Sc2PAs (R-3m) by DFT (PBEsol) => ΔEf -1.47 eV per atom
SrHfSn2O6 (F-43m) by r2SCAN meta-GGA => ΔEf -2.51 eV per atom